Within HSE12, Rh4Cu2In2BC [I4/mmm] is found to have a density of states within about 0.2 eV of the Fermi level of 0.162 states/eV per atom.

Within rev-vdW-DF2, C10H8I2N2Pt [C2/c, No. 15] (pressurized to 2 GPa) (remark: doubtful) is found to have a hole mass (harmonic mean over directions) of 2.177 m_e.

Within BLYP, Ga4Al2N3AsP2 [R3] is found to have a density of states within about 0.4 eV of the Fermi level of 0.079 states/eV per atom.

Within DFT (r2SCAN), PrAuO3 [R-3c, No. 167] is found to have a computed band gap of 0.00 eV.

Within DFT (r2SCAN), Fe3GaN [Cmcm, No. 63] (remark: doubtful; without LO-TO splitting) is found to have a highest zone-center phonon frequency of 568 cm-1.

Within Stillinger-Weber (force field), Cd7S2Se2Te3 [R3m, No. 160] is found to have an elastic constant C44 of 24.76 GPa, a Poisson's ratio (Hill average) of 0.274, a longitudinal speed of sound in a polycrystal of 3.849 km/s, a transverse speed of sound in a polycrystal of 2.148 km/s and an elastic Debye temperature of 230.8 K.

Within hybrid DFT (HSE06), Mg2AsP7 [P1, No. 1] (uniaxial strain ε = -2% along [001]) is found to have a computed band gap of 1.02 eV.

Nb2VN3 [Cm, No. 8] was studied in DFT (r2SCAN), where its volume equals 10.0 Å³/atom.